Simulation summary

compound, symmetry, system, functional, remark, result
Hg4SeTe3, Amm2, -, r2SCAN, "metallic, and in good metals electrons carry most of the heat; the lattice part leaves out scattering by electrons, so may be too high", "lowest optical phonon frequency at Γ (imaginary shown as negative) 11.24 cm-1; κl,avg (300 K) 0.622 W m⁻¹ K⁻¹; isotropic average of the lattice thermal conductivity tensor at 300 K in the absence of isotopic disorder 0.623 W m⁻¹ K⁻¹"
MgYNO, P4/mmm, -, WC, -, V/N 12.5 Å^3/atom
ordered CaMgSn0.75Ge0.25, "I4mm, tetragonal", -, PBEsol, -, formation energy from the elements -0.57 eV atom⁻¹
gallium orthotantalate (GaTaO4), "C2/m, monoclinic", -, PET-OMAD-S (machine-learned potential), -, arithmetic mean of the Voigt and Reuss shear moduli 64.05 GPa; modulus of elasticity (Hill average) 172.1 GPa; ν_VRH 0.343; polycrystalline longitudinal sound velocity 6.203 km/s; transverse acoustic velocity vT in polycrystalline form 3.030 km/s; elastic-constant Debye temperature TD 436.8 K
dimolybdenum trioxide (Mo2O3), "R-3c, rhombohedral", +1% strain applied along the [11-20] axis, r2SCAN+SOC, -, "electronic DOS in a window of about ±0.2 eV centered on the Fermi energy 0.142 states/eV per atom; strain energy per atom 1.001 meV atom⁻¹; σ (uniaxial, tension positive) 3.074 GPa"
BaNiSi2, "R3m, rhombohedral", -, r2SCAN, -, electrical resistivity at 300 K 40.5 μΩ·cm
Cd3SeTe2, "I-4m2, tetragonal", -, PBEsol, -, theoretical band-gap energy 0.48 eV
InCdF3, "Pm-3m, cubic", -, HSE06, -, "theoretical direct gap Eg,dir 4.364 eV"